DFT results

BaCr2InO8 (P-3, trigonal) by r2SCAN+U (remark: has imaginary modes) -> frequency of the most unstable phonon mode -91 cm⁻¹
KNa2RbS2 (P4mm, tetragonal), at 300 K by r2SCAN+rVV10 -> lattice thermal conductivity along the a axis within a single 100 nm grain 1.6 W/(m K), grain-interior phonon thermal conductivity parallel to b at 100 nm grain size 1.6 W/(m K), intragrain lattice thermal conductivity along c for a grain size of 100 nm 0.98 W/(m K)
GeO4Sn (Cmmm, orthorhombic), electrons in the conduction band by HSE06+SOC -> absolute Seebeck coefficient S(T = 900 K) at doping level N = 1e+18 cm⁻³ -454 uV/K, absolute Seebeck coefficient S(T = 900 K) at doping level N = 1e+19 cm⁻³ -260 uV/K, absolute Seebeck coefficient S(T = 900 K) at doping level N = 1e+20 cm⁻³ -98 uV/K
wurtzite CdO (P63mc, hexagonal) by r2SCAN+SOC (remark: The undoped crystal's own electrons and holes change the coefficient by 10 μV/K or more up to 10¹⁹ per cm³ at 300 K, up to 10²⁰ at 600 K and up to 10²⁰ at 900 K, and the second set's often at heavier doping and lower temperature too. Those values, of which some even have their sign reversed, hang on the gap, and on giving electrons and holes the same relaxation time. r2SCAN usually makes a gap too narrow. HSE06 gives these bands a gap of 1.10 eV) -> intrinsic carrier concentration at 300 K 2.2e+17 cm⁻³, intrinsic carrier concentration at 600 K 3.3e+18 cm⁻³, intrinsic carrier concentration at 900 K 1.2e+19 cm⁻³
alpha-PbO2-type F2Zn, electrons in the conduction band by r2SCAN+SOC -> absolute Seebeck coefficient S(T = 900 K) at doping level N = 1e+18 cm⁻³ -532 uV/K, absolute Seebeck coefficient S(T = 900 K) at doping level N = 1e+19 cm⁻³ -336 uV/K, absolute Seebeck coefficient S(T = 900 K) at doping level N = 1e+20 cm⁻³ -154 uV/K
F4HKOTe (P21, monoclinic) by DFT (r2SCAN) -> vibrational frequency with the highest IR intensity 3452 cm⁻¹, intensity of the strongest IR band 1410 km/mol, total intensity of the IR-active modes 3435 km/mol, frequency of the highest polar LO mode 3489 cm⁻¹
CuSe3SrY (Cmcm, orthorhombic) by DFT (r2SCAN) -> frequency of the highest polar LO mode 230 cm⁻¹
BaPo (Fm-3m, cubic) by r2SCAN+rVV10 -> constant-volume specific heat capacity at 298 K 0.143 J/(g K)
SnI2 (C2/m) by r2SCAN+rVV10 and r2SCAN -> vibrational frequency with the highest IR intensity 69 cm⁻¹, intensity of the strongest IR band 186 km/mol, total intensity of the IR-active modes 654 km/mol, frequency of the highest polar LO mode 142 cm⁻¹
Na4NiTeO6 (P-1) by hybrid DFT (HSE06) -> ε_∞ 3.02, refractive index 1.74, birefringence magnitude 0.131, reflectance R (hν < E_g) 0.073, high-frequency polarizability α_∞ 13.2 Å³ per formula unit
CdGaPS (R3m, rhombohedral), at 600 K by DFT (r2SCAN) -> phonon frequency below which 50% of the heat is carried 48 cm⁻¹, phonon frequency below which 90% of the heat is carried 114 cm⁻¹
LaO4P (Cmcm, orthorhombic) by DFT (r2SCAN) -> constant-volume specific heat capacity at 298 K 0.436 J/(g K)
BiInSe3 (Cmc21, orthorhombic) by r2SCAN+rVV10 -> ΔE_f -0.53 eV/atom
B2Cl2Er2O5 (Pbam, orthorhombic) by DFT (r2SCAN) -> vibrational Helmholtz free energy at 50 K 82 meV atom⁻¹, vibrational Helmholtz free energy at 100 K 79 meV atom⁻¹, vibrational Helmholtz free energy at 200 K 66 meV atom⁻¹, vibrational Helmholtz free energy at 298 K 46 meV atom⁻¹, vibrational Helmholtz free energy at 600 K -50 meV atom⁻¹, vibrational Helmholtz free energy at 1000 K -228 meV atom⁻¹
AsGaSZn (R3m, rhombohedral) by HSE06+SOC -> σ_a/τ (undoped, 900 K) 4.1e-05 ×10¹⁸ per Ω m s, c-axis electrical conductivity per relaxation time σ/τ of the undoped material at 900 K 3.1e-05 ×10¹⁸ per Ω m s
SrAu4Cd2 (I4/mmm) by PBEsol+SOC -> (1/ρ)(dρ/dT) at 300 K 0.34 % per K, electrical resistivity at 77 K 3.0 μΩ·cm, resistivity of a 8 nm nanowire along the most favorable of the three axes at 300 K 30 μΩ·cm, electronic mean free path λ at T = 300 K weighted by contribution to the current 15 nm, Drude relaxation time at 300 K 16 fs, electronic contribution to the thermal conductivity at 300 K (Wiedemann–Franz law) 55 W/(m K)
As2BaNi2O8 (R-3, rhombohedral) by r2SCAN+U and HSE06 -> vibrational frequency with the highest IR intensity 751 cm⁻¹, intensity of the strongest IR band 2329 km/mol, total intensity of the IR-active modes 6475 km/mol, frequency of the highest polar LO mode 908 cm⁻¹
La5O12Ta2 (C2/m, monoclinic) by r2SCAN and HSE06 -> vibrational frequency with the highest IR intensity 272 cm⁻¹, intensity of the strongest IR band 2527 km/mol, total intensity of the IR-active modes 19060 km/mol, frequency of the highest polar LO mode 696 cm⁻¹
CFO3RbSr (P-6m2, hexagonal) by DFT (r2SCAN) -> Rb phonon band center 82 cm⁻¹, Sr phonon band center 142 cm⁻¹, C phonon band center 1002 cm⁻¹, O phonon band center 474 cm⁻¹, F phonon band center 192 cm⁻¹
Ba8H2OSb4 (I4/mmm, tetragonal) by r2SCAN+rVV10 -> energy above the convex hull 6 meV atom⁻¹, energy of cohesion 3.87 eV/atom, crystal density 5.25 g/cm³, formation energy with SOC -1.440 eV/atom
A15 Cr by DFT (r2SCAN) -> maximum phonon frequency 342 cm⁻¹, mean vibrational frequency 254 cm⁻¹, Debye temperature θ_D from the average phonon frequency 488 K, largest phonon band gap 0 cm⁻¹, zero-point energy 47.3 meV atom⁻¹, constant-volume specific heat capacity at 298 K 0.422 J/(g K) [expt.: Cr (Im-3m): Debye temperature = 630 K (calorimetric, low-temperature limit)]
AuFeO6Sr2 (C2/m, monoclinic) by r2SCAN+U (remark: without LO-TO splitting) -> highest phonon wavenumber at q = 0 (without LO–TO splitting) 627 cm⁻¹
MnO4S (Cmcm, orthorhombic) by r2SCAN+U -> Mn phonon band center 175 cm⁻¹, S phonon band center 689 cm⁻¹, O phonon band center 511 cm⁻¹
Ba2SrTeO6 (C2/m) by DFT (r2SCAN) -> ΔE_f -2.56 eV/atom
O6SrTa2 (P4/mmm, tetragonal), at 600 K by DFT (r2SCAN) -> phononic part of the thermal conductivity for heat flow along the crystallographic a axis 4.8 W/(m K), κ_L along b 4.8 W/(m K), lattice thermal conductivity along the c axis 3.4 W/(m K)
B6ClK3O10 (R3m, rhombohedral), electrons in the conduction band by HSE06+SOC -> absolute Seebeck coefficient S(T = 600 K) at doping level N = 1e+18 cm⁻³ -503 uV/K, absolute Seebeck coefficient S(T = 600 K) at doping level N = 1e+19 cm⁻³ -308 uV/K, absolute Seebeck coefficient S(T = 600 K) at doping level N = 1e+20 cm⁻³ -131 uV/K
Ca2MgMoN4 (Pmn21, orthorhombic), p-type carriers by HSE06+SOC -> absolute Seebeck coefficient S(T = 600 K) at doping level N = 1e+18 cm⁻³ 730 uV/K, absolute Seebeck coefficient S(T = 600 K) at doping level N = 1e+19 cm⁻³ 532 uV/K, absolute Seebeck coefficient S(T = 600 K) at doping level N = 1e+20 cm⁻³ 336 uV/K, absolute Seebeck coefficient S(T = 600 K) at doping level N = 1e+21 cm⁻³ 155 uV/K
Zr6FeTe2 (P-62m) by DFT (r2SCAN) -> one-dimensional rms displacement of Zr atoms at 298 K 0.076 angstrom, one-dimensional rms displacement of Fe atoms at 298 K 0.088 angstrom, one-dimensional rms displacement of Te atoms at 298 K 0.069 angstrom
CoNaO6SmW (P21, monoclinic), at 300 K by r2SCAN+U -> third-order force as a percentage of the second-order force for classical thermal displacements 16, percentage contribution of four-phonon processes to the scattering of heat-carrying phonons 4, 100 × κ_C/(κ_P + κ_C) 11
GeO5SrTi (P21/c, monoclinic), p-type carriers by r2SCAN+SOC -> absolute Seebeck coefficient S(T = 900 K) at doping level N = 1e+18 cm⁻³ 837 uV/K, absolute Seebeck coefficient S(T = 900 K) at doping level N = 1e+19 cm⁻³ 638 uV/K, absolute Seebeck coefficient S(T = 900 K) at doping level N = 1e+20 cm⁻³ 440 uV/K, absolute Seebeck coefficient S(T = 900 K) at doping level N = 1e+21 cm⁻³ 242 uV/K
Dy3GaS6 (Cmc21), at 600 K by DFT (r2SCAN) -> 50% thermal conductivity accumulation frequency at 100 nm grain size 43 cm⁻¹, 90% thermal conductivity accumulation frequency at 100 nm grain size 109 cm⁻¹
Ag2GeHgSTe3 (Cm, monoclinic) by r2SCAN and r2SCAN+rVV10 -> frequency of the highest polar LO mode 375 cm⁻¹